Computed values

| Formula | Symmetry | System | Theory | Remark | Cell volume per atom [A^3/atom] |
|---|---|---|---|---|---|
| Ru2VCr2N5 | R3m, #160 | - | PBEsol | doubtful | 9.1 |
| CsNa2SbSe4 | I-42m, #121 | uniaxially strained by +1.6% along [100] | MACE-MPA-0 (machine-learned potential) | - | 35.7 |